Calculations on a single gold adatom on copper (100) subjected to 1.5% in-plane biaxial compression with r2SCAN+rVV10 yield a shortest adatom–Cu bond length at the global-minimum site of 2.54 Å, a height above the topmost atom of the clean surface at the most stable adsorption site of 1.84 Å, a Bader charge in the ground-state adsorption site of -0.39 e and a magnitude of the adatom's Hirshfeld magnetic moment (spin only) at the lowest-energy site of 0.00 μB.